triclinic CaSn3F12 in P-1 by r²SCAN → E_f -2.96 eV per atom
GaPaSe4 in I41/a by r²SCAN → E_f -1.09 eV per atom